Calculated properties

Ag on W's site in amorphous W50Si20N30, mean over sites by PBEsol on r²SCAN geometries (remark: not checked against measurements; a learned potential made the glass; some hops end in hardly any well; only 2 sites gave a value; sites were chosen for an easy hop of the host's atom) → barrier to hop into a neighbouring W vacancy 0.20 eV
amorphous W$_{2}$C with one W atom replaced by Li, mean over sites by RPBE on r²SCAN geometries (remark: not checked against measurements; a learned potential made the glass; only 1 site gave a value; sites were chosen for an easy hop of the host's atom) → barrier to hop into a neighbouring W vacancy 0.19 eV, activation energy of the vacancy hop relative to W's own (barrier difference less binding) 0.23 eV